DFT results

crystal	case	method	remark	result
parallel bilayer of MoGe2N4 in AbBcBbA AbBcBbA stacking	stacking order: bottom → top, anions: uppercase	HSE06-D3(BJ) on r²SCAN+rVV10 geometries	not checked against measurements; sensitive to the layer spacing, which this method didn't relax	energy relative to AbBcBbA BcCaCcB stacking 102.55 meV per unit cell
bilayer of WSiGeN4 (N-Ge-N-W-N-Si-N from the bottom) on WSi2N4 with its upper layer shifted 5/6 of the cell's long diagonal from AbBcBbA AbBcBbA stacking	sites lettered from the bottom, anions in capitals, strained to a common lattice, AbBcBbA BcCaCcB is at 1/3	r²SCAN+rVV10	not checked against measurements	energy relative to AbBcBbA BcCaCcB stacking 43.64 meV per unit cell; interlayer gap Δz between the interfacial atomic planes 3.198 angstrom; potential step (top vacuum minus bottom vacuum) 526.9 mV
a bilayer of WSiGeN4 (N-Ge-N-W-N-Si-N from the bottom) on MoSi2N4 with its upper layer shifted 5/6 of the cell's long diagonal from AbBcBbA AbBcBbA stacking	sites lettered from the bottom, anions in capitals, strained to a common lattice, AbBcBbA BcCaCcB is at 1/3	r²SCAN+rVV10	not checked against measurements	energy relative to AbBcBbA BcCaCcB stacking 43.24 meV per unit cell; interlayer gap Δz between the interfacial atomic planes 3.199 angstrom; potential step (top vacuum minus bottom vacuum) 531.7 mV
parallel bilayer MoSi2N4 at the midpoint between the AbBcBbA BcCaCcB and AbBcBbA CaAbAaC stackings	ε_biaxial = -4%, registry given bottom first, anions in caps	optB86b-vdW	not checked against measurements	energy relative to AbBcBbA BcCaCcB stacking 8.35 meV per unit cell; interlayer gap Δz between the interfacial atomic planes 3.049 angstrom
a bilayer of WSiGeN4 (N-Ge-N-W-N-Si-N from the bottom) on WSiGeN4 (N-Si-N-W-N-Ge-N from the bottom) midway between AbBcBbA BcCaCcB and AbBcBbA CaAbAaC stacking	sites lettered from the bottom, anions in capitals	optB86b-vdW	not checked against measurements	energy relative to AbBcBbA BcCaCcB stacking 12.96 meV per unit cell; interlayer gap Δz between the interfacial atomic planes 2.971 angstrom